[r²SCAN+rVV10] otherwise clean AlN(101̄0) surface, reaction NH3(g) + Cl* → NH2* + HCl(g) (exchange with a surface group; the molecule's H atom bonds to the surface group's Cl atom, and the rest of the molecule stays on the surface) at a surface Al atom, H* on a neighboring N, 1.23 nm² periodic cell (remark: its k-points omit Γ, so the gap may be too wide): E_HOMO − E_vac of the slab before the reaction step = -6.09 eV, energy of the slab's lowest unoccupied state relative to the vacuum level before reaction = -2.77 eV, slab HOMO energy vs. vacuum after reaction (any gas-phase product removed) = -5.18 eV
[r²SCAN+rVV10] amorphous-phase Nb₂O₅, reaction Nb-O + CH3OH → Nb-OCH3 + H-O of one molecule with one Nb-O bond, for one representative 2.05 Å Nb–O bond, attacked Nb coordinated by 7 O, leaving O by 2 Nb, Nb–O–Nb angle 110° (remark: a learned potential made the glass; other bonds change too; the attacked bond doesn't fully break): ZPE correction to the TS energy (relative to the gas-phase molecule and the empty glass) = 0.01 eV, zero-point vibrational energy correction to the reaction energy (isolated molecule and bare glass as reactants) = 0.11 eV
[RPBE//rev-vdW-DF2] reaction SiCl* → Cl* + Si* on Si-terminated tetragonal WSi2(112) precovered with 14.5 Si per nm², surface cell area 1.24 nm² (remark: not checked against measurements; the surface itself rearranges; the layer rearranges into a lower form than its reference; the search may have missed a lower arrangement of the layer): surface reaction energy ΔE, each adsorbate in its own cell = -0.16 eV
[a mean-field microkinetic model on r²SCAN+rVV10//rev-vdW-DF2 (worse than guessing on published processes)] thermal ALD of NiSi on Ni/Si-terminated NiSi(010) (axes b < a < c) from Ni(acac)2, then SiH4, then H2, doses: 10 Pa for 2 s then 100 Pa for 10 s then 100 Pa for 10 s, with 5 s purges, acac: acetylacetonate (remark: this model missed its lab check; the precursor already loosens a ligand as it lands; the model has no sink for the precursor's carbon, so any that stays limits growth; saturation is unsure, as dense layers rebuild the surface; no growth of NiSi, with solid SiO2 favoured; that may be false, as this functional puts deposition too far uphill; a gap in growth may be false, as a full layer can jam in the model): net Ni deposition per ALD cycle at 100 °C = 0.00 atoms/nm², net Si deposition per ALD cycle at 100 °C = 0.0065 atoms/nm², net Ni deposition per ALD cycle at 300 °C = 0.0096 atoms/nm², net Si deposition per ALD cycle at 300 °C = 0.019 atoms/nm², net Ni deposition per ALD cycle at 400 °C = 0.026 atoms/nm², net Si deposition per ALD cycle at 400 °C = 0.051 atoms/nm²
[RPBE//rev-vdW-DF2] NiCl₂* on Ni(111) (remark: the same calculation in rev-vdW-DF2 missed its lab check): E_ads (negative if bound) = -1.83 eV, formation energy E_f with respect to solid nickel and gaseous HCl and H₂ = -0.87 eV
[PBEsol ΔSCF on r²SCAN geometries] amorphous Al2O3 between TaN(001) electrodes, Al atom (bonded to 5 O at 1.84 to 2.15 Å and 1 N at 2.00 Å; 1.9 Å into the amorphous Al2O3 from the electrode's outer plane) in a stack (remark: atoms' shifts narrowly missed their lab check; one small model of the interface; the stack has a lower, rebuilt form; the oxide's binding energies are probably too high): Al 2p BE (vs. EF, calibrated to one measured line) = 75.16 eV
[r²SCAN+rVV10//rev-vdW-DF2] SiH₄* + Br* → SiH₃* + HBr* on Si-terminated tetragonal MoSi₂(112) at a precoverage of 6.5 Br/nm², surface cell area 1.24 nm² (remark: the same calculation in rev-vdW-DF2 missed its lab check on clean surfaces' barriers; the surface itself rearranges; the layer rearranges into a higher form than its reference, and a lower one may exist; the layer has a lower arrangement that the search missed): reverse reaction barrier with respect to separately adsorbed products = 1.20 eV
[rev-vdW-DF2] Cu(110) with one top-layer Cu atom replaced by Nb (remark: this method missed its lab check on pure metals): ΔE_sub (Nb from Nb(s), Cu to Cu(s)) = 1.94 eV, seg. energy (ref. like site at depth 3.7 Å, negative favors this site) = 0.76 eV
[r²SCAN] a-In-Ga-Sn-O (In:Ga:Sn = 4:1:1) containing an H_i defect, averaged over O sites coordinated by 3 In (remark: a learned potential made the glass; not checked against measurements): ΔE_site relative to the average oxygen site (charge +1) = -0.32 eV
[r²SCAN with HSE06 band edges] YAG (YAG) (space group #230), vanadium dopant on an aluminum site, site 16a, first shell 6 × O at 1.92 Å on average, μi = μi(elemental) (remark: not checked against measurements): defect formation energy with EF halfway between the VBM and CBM = 1.69 eV, equilibrium charge state for a mid-gap Fermi level = 1 e
[r²SCAN on HSE06 geometries] 3C-SiC (space group F-43m), B on Si's site next to C on Si's site, 3C polytype, charge 0, spin 1/2, about Cs symmetry, nucleus: C with 1 C at 1.68 Å and 3 Si at 1.92 to 1.93 Å, 2.55 Å from the atom with the most spin: spin density integrated over the atom's Voronoi cell = 0.054 electrons
[r²SCAN with HSE06 band edges + a polaron self-interaction correction] HZO (HfZrO₄) (space group #65), strontium dopant on a zirconium site (Sr_Zr) (remark: such peaks were too low in GaN): peak emission energy Eem for electron capture at charge -1 (if radiative) = 3.16 eV
[LC-ωPBE-D3(BJ)/SMD//B3LYP-D4] Ge-Si bond oxidation in an aqueous medium with H₂O₂ as the oxidizing agent (SiGe represented by a Ge(SiH₃)(OH)₂-SiH₃ cluster), 6 additional explicit water molecules, 1 M etchant, stepwise oxidation (remark: this method missed its lab check; the change with temperature is unreliable; ωB97M-V's barriers for Ge and SiGe are far above those from measured etch rates): log10 of the reaction rate per bond in 1/s from the Eyring equation at 80 °C with 1 M etchant = -4.3
[LAK ΔSCF on r²SCAN geometries] a-InGaZnO₄ (cooling rate 3 K/ps), O atom (neighbours Ga at 1.81 Å (which has 5 O), Ga at 1.83 Å (3 O), In at 2.17 Å (5 O); 3.46 Å from the defect) at an O vacancy holding one H (charge -1; as H on metal; the missing O was bonded to 3 Ga; nearest metals Ga at 1.7 Å, Ga at 2.0 Å, Ga at 2.2 Å, Ga at 3.0 Å and Zn at 3.3 Å) (remark: not checked against measurements; a learned potential made the glass; metals trap two of the electrons, and in HSE06 such forms are almost never as stable as charge +1; without the cell's charged background, about 0.2 eV higher per unit of positive charge): O 1s core-level shift (CLS) from the mean O binding energy in the pristine film = -0.17 eV
[ωB97X-D3(BJ)] gaseous Ga(OH)(Me-amd)2, name: bis(N,N'-dimethylacetamidinato)(hydroxo)gallium: Hirshfeld atomic charge of Ga = 0.52 e, Hirshfeld charge on the hydroxyl group = -0.30 e, least positive Hirshfeld charge on one N,N'-dimethylacetamidinato ligand = -0.12 e, most positive Hirshfeld charge on one N,N'-dimethylacetamidinato ligand = -0.10 e
[r²SCAN] a-InZnO (In:Zn = 1:3), O atom (bonded to 1 In and 3 Zn; 2.44 Å from the defect) at interstitial H (charge -1; as a hydroxyl; nearest metals Zn at 2.4 Å, Zn at 2.4 Å, Zn at 2.7 Å, Zn at 2.8 Å and Zn at 2.9 Å) (remark: not checked against measurements; a learned potential made the glass; it may ionize in a larger cell; metals trap two of the electrons, and in HSE06 such forms are almost never as stable as charge +1; includes a lasting rearrangement of the glass; without the cell's charged background, about 0.2 eV higher per unit of positive charge; with the core hole its sign may differ): initial-state contribution to the O 1s binding energy shift from the average over O atoms in the defect-free film = -0.09 eV, ΔEB(O 1s, initial state) with respect to the same site in the defect-free cell = -0.05 eV
[harmonic transition-state theory on RPBE//rev-vdW-DF2] the reaction CH3CH2NH2* → CH2CH2NH2* + H* on Co/Si-terminated CoSi2(110): log10(k1/s⁻¹), forward step, T = 200 °C = 0.2, log10(k1/s⁻¹), forward step, T = 300 °C = 2.3, log10(k1/s⁻¹), forward step, T = 400 °C = 3.7, 300 °C reverse rate constant per site at unit coverages, log10(k/s⁻¹) = 4.7, log10 of the reactive sticking probability at 300 °C = -10.7
[r²SCAN] near-interface Zn_Si in an a-SiO₂/a-InGaZnO₄ stack, a-SiO₂ side, 5.7 Å from interface 2, site with 4 O nearest neighbors (remark: one site in one model; includes a wider rearrangement of the stack; involves a charge at which the stack's own anions bond to each other; the same calculation in HSE06 missed its lab check): thermodynamic charge-state transition energy (0/-2) measured from the valence band top of amorphous InGaZnO₄ = 1.07 eV
[PBEsol on r²SCAN geometries] NbSi2 (space group P6222), In on Si's site, rich limits set by the pure elements or spontaneous vacancies, ignoring other compounds (remark: not checked against measurements): dissolution energy of In from bulk In (Nb-rich) = 0.93 eV, dissolution energy of In from bulk In (Si-rich) = 1.92 eV
[r²SCAN+rVV10] amorphous-phase Ta₃N₅, reaction Ta-N + HCl → Ta-Cl + H-N of one molecule with one Ta-N bond, FS of the reaction at a single 2 Å bond chosen for low ETS, 5 N around the attacked Ta and 3 Ta around the leaving N, its other bonds at 113° and 137° to this one (remark: a learned potential made the glass; other bonds change too; the molecule splits at another bond first; the attacked bond doesn't fully break): distance of the departing nitrogen atom from the attacked tantalum atom = 2.19 Å, d(Ta–Cl) between the attacked atom and the Cl from the molecule = 2.83 Å, Cl–H distance (Cl from the molecule, H the transferred atom) = 2.78 Å, distance of the transferred hydrogen atom from the leaving nitrogen atom = 1.05 Å
[LC-ωPBE-D3(BJ)/SMD//B3LYP-D4] water-mediated cleavage of the Si-O bond of Si(CH₂CH₂CF₃)(OH)₂-OSiH₃ in the aqueous phase (cluster stand-in for a low-k film or silane monolayer), associative mechanism, in pure water, 3 extra water molecules treated explicitly (remark: this method missed its lab check; in ωB97M-V/SMD it lies below a neighboring minimum, so is no barrier from that side): Gibbs activation energy ΔG‡ of TS1 measured from the separate reactants (2 H transfers with formation of the Si-O bond, 25 °C) = 100.1 kJ/mol, Gibbs free energy of TS2 (Si–O bond cleavage with H transfer) relative to the separated reactants at 25 °C = 94.4 kJ/mol
[r²SCAN] Ti (space group P63/mmc), free-standing 1.11 nm thick (10-11) film, 10 atomic layers, both faces Ti-terminated and cut 0.37 Å above the next layer, 300 K, current along [1-210] (remark: not checked against measurements; magnetic here, unlike the bulk, perhaps spuriously; functionals differ widely on its moments): ballistic conductance per unit width at E − EF = -0.2 eV = 8.68 G₀/nm, ballistic conductance per unit width at E − EF = -0.1 eV = 8.03 G₀/nm, ballistic conductance per unit width at E − EF = +0.1 eV = 6.46 G₀/nm, ballistic conductance per unit width at E − EF = +0.2 eV = 7.22 G₀/nm
[r²SCAN] monoclinic hafnium oxide (space group #14), tin–yttrium defect pair (Sn_Hf–Y_Hf), most stable geometry for each charge state (remark: not checked against measurements): defect relaxation volume for q = 0 = 9.1 Å^3
[harmonic transition-state theory on RPBE//rev-vdW-DF2] splitting of H₂* into 2 H* on Al₃Sc(111) terminated by both Al and Sc, with N(CH₃)₂ precoverage of 4.3 per nm², surface cell area 1.16 nm²: log10(k1/s⁻¹), forward step, T = 200 °C = 7.3, log10(k1/s⁻¹), forward step, T = 300 °C = 8.2, log10(k1/s⁻¹), forward step, T = 400 °C = 8.8, 300 °C reverse rate constant per site at unit coverages, log10(k/s⁻¹) = 6.2, log10 of the probability of reaction per impinging gas molecule at 300 °C, provided the layer does not block it = -6.0
[HSE] Al7BN8 (space group Cm), interstitial Co, an ordered alloy, with the pure elements as reservoirs (remark: a lower state may be missing; a hybrid suits this metal reservoir poorly; not checked against measurements): defect formation energy with EF halfway between the VBM and CBM = 2.32 eV, equilibrium charge state for a mid-gap Fermi level = 1 e, formation energy E_f of the defect with charge +3 for a Fermi level at the top of the valence band = -1.27 eV, formation energy E_f of the defect with charge +2 for a Fermi level at the top of the valence band = -1.01 eV, formation energy E_f of the defect with charge +1 for a Fermi level at the top of the valence band = -0.20 eV, formation energy E_f of the defect with charge 0 for a Fermi level at the top of the valence band = 2.49 eV
[r²SCAN-D4/SMD//B3LYP-D4] aqueous cleavage of the Si-H bond of Si-H on the dimer of a nine-atom cage cut from Si(100) and capped with H (a cluster model of silicon) by F⁻, associative pathway, 3 additional explicit waters, etchant concentration 1 mol/L (remark: this method missed its lab check): Gibbs free energy of activation ΔG‡ at 25 °C for the greatest climb from the reactants or any previously reached minimum = 116.6 kJ/mol, log10 of the reaction rate per bond in 1/s from the Eyring equation at 25 °C with 1 M etchant = -7.6
[HSE] A-type lanthanum oxide, yttrium–zirconium defect pair (Y_La–Zr_La), charge 0, spin 1/2, about Cs symmetry, nucleus: O with 1 Zr at 2.06 Å and 3 La at 2.45 to 2.94 Å, 2.06 Å from the atom with the most spin (remark: this charge is never the stable one): smallest-magnitude principal value of the ¹⁷O hyperfine tensor = -10.9 MHz, intermediate-magnitude principal value of the ¹⁷O hyperfine tensor = -11.1 MHz, oxygen-17 hyperfine interaction tensor eigenvalue farthest from zero = -14.9 MHz, core contribution to the ¹⁷O Fermi contact term = 0.51 MHz
[HSE] α-Al2O3 (space group R-3c), Y on Al's site next to Zn on Al's site, in its lowest form at each charge (remark: the supercell may bias an open shell's anisotropy; not checked against measurements): formation energy shift per percent of tensile biaxial (001) strain, q = +1, at EF = EV = -514 meV/%, minimum ∂E_form/∂ε over orientations, uniaxial tension along [100] with lateral relaxation, charge state +1, Fermi level at Ev = -216 meV/%, strain coefficient of the formation energy (tension positive) for uniaxial loading along [100] with free lateral relaxation, most positive over orientations, charge +1, Fermi level at EV = -147 meV/%
[r²SCAN+rVV10 on rescaled r²SCAN geometries] Ta₂AlC (space group #194), Cl bound to the C vacancy, Cl neighboring 6 Ta and 6 C, vacancy creation included, reference states: Cl₂(g) for added Cl, elemental carbon for removed C (remark: not checked against measurements; a site further from the vacancy may bind it more): solution energy without ZPE correction = 5.27 eV, E_sol incl. r2SCAN ZPE = 5.32 eV
[harmonic transition-state theory on rev-vdW-DF2] reaction AlH2(MeCp)* → AlH(MeCp)* + H* on Al-terminated D023-ZrAl3(110) (remark: this method missed its lab check on barriers): log10(k1/s⁻¹), forward step, T = 200 °C = 9.6, log10(k1/s⁻¹), forward step, T = 300 °C = 10.4, log10(k1/s⁻¹), forward step, T = 400 °C = 10.9, 300 °C reverse rate constant per site at unit coverages, log10(k/s⁻¹) = 11.6, log10 of the reactive sticking probability at 300 °C = 0.0
[PBEsol ΔSCF on r²SCAN+rVV10 geometries] bare Ru(0001), Si atom (in Cl3Si; bonded to 3 Cl, and to Ru of the surface) of the adsorbed product of the step SiCl4 → SiCl3* + Cl*, coverage 0.99 per nm² (remark: its lab check passed, but had no case like this; the product may have lower forms): Si 2p3/2 binding energy (referenced to the Fermi level, calibrated to one measured line) = 101.33 eV
[G0W0@ωB97X-D3(BJ)//ωB97X-D3(BJ)] gaseous InCl(OiPr), name: chloro(isopropoxo)indium (remark: not checked against measurements): ionisation energy of occupied level 1, counted from the highest, degenerate levels grouped = 8.6 eV, ionisation energy of occupied level 2, counted from the highest, degenerate levels grouped = 10.1 eV, ionisation energy of occupied level 3, counted from the highest, degenerate levels grouped = 10.2 eV, ionisation energy of occupied level 4, counted from the highest, degenerate levels grouped = 11.1 eV, ionisation energy of occupied level 5, counted from the highest, degenerate levels grouped = 11.2 eV, ionisation energy of occupied level 6, counted from the highest, degenerate levels grouped = 11.3 eV